We ran PET-MAD-S 1.6 (machine-learned potential) on neutral B at an interstitial site in MgZr3N (Pmmm) (30-atom supercell, referenced to the pure elements) and found that its defect formation energy is -0.38 eV.

We ran HSE06 on the neutral O vacancy (2-fold site) in hexagonal KLiSO4 (42-atom supercell, referenced to the pure elements) (remark: doubtful: it includes the strain energy of another functional's geometry) and found that its defect formation energy is 3.25 eV.